First-principles data

Compound; Space group; Functional; Bulk modulus [GPa]
Au3Ga3Li; R-3; r2SCAN; 80